First-principles data

Task: estimate the DFT-PBEsol result for Cu substituting for Si at the Σ9 (221)[1-10] symmetric tilt grain boundary of fluorite CoSi2 (0.79 solute atoms/nm²) (remark: not checked against measurements).
Answer: E_seg (best site, relative to the matching site in bulk CoSi2, negative if bound) -0.62 eV